At the one-shot HSE06 on r2SCAN+rVV10 orbitals and geometries level, a free-standing (010) film of 2 cation layers cut from polar orthorhombic (Pca21) ZrO2 (polar axis c, with 2 H2O taken up on each face per 27 Å² cell) (remark: the same calculation in r2SCAN+rVV10 missed its lab check) shows a surface energy σ (mean of both faces, relative to the crystal and free H2O at 0 K) of -0.02 J/m2. At the r2SCAN on r2SCAN+rVV10 geometries level, an unsupported 6-cation-layer (010) slab cleaved from ferroelectric o-HfO2 (Pca21) (polar c axis, +3% in-plane biaxial strain, unpassivated) (remark: not checked against measurements; it may have no barrier to the lower form; only metastable) shows a surface energy σ (mean of both faces, relative to the equally strained crystal) of 1.92 J/m2, a relative energy (unstrained monoclinic P21/c bulk taken as zero) of 678.7 meV per cation and an absolute value of the vacuum-level discontinuity across the film of 0.00 eV.